Calculated properties

| compound | symmetry | system | functional | remark | isotropic ⁹¹Zr hyperfine coupling a [MHz] |
|---|---|---|---|---|---|
| baddeleyite (ZrO2) | - | yttrium-for-zirconium substitution complexed with a chlorine-for-oxygen substitution, charge -1, spin 1/2, on the O site with 3 Zr at a mean 2.09 Å, about C1 symmetry, nucleus: Zr with 7 O at 2.00 to 2.34 Å, 3.29 Å from the atom with the most spin | r2SCAN on HSE06 geometries | hardly checked against measurements for such a metal; much of the isotropic part may be the PAW potential's error; the isotropic part is numerically unsure by about 3 MHz; the orbital term is left out, and may be large; the isotropic part lacks core polarization; in a test radical the isotropic part was over 25% off the all-electron value | 4.72 |
| ordered Hf0.5Zr0.5O2 | Pc, #7 | zinc-for-hafnium substitution, polar orthorhombic phase, Hf and Zr in alternate (001) planes, charge -1, spin 1/2, about C1 symmetry, nucleus: Zr with 7 O at 2.01 to 2.28 Å, 2.28 Å from the atom with the most spin | r2SCAN on HSE06 geometries | this charge is never the stable one; the isotropic part is numerically unsure by about 3 MHz; the isotropic part lacks core polarization; in a test radical the isotropic part was over 25% off the all-electron value | 8.08 |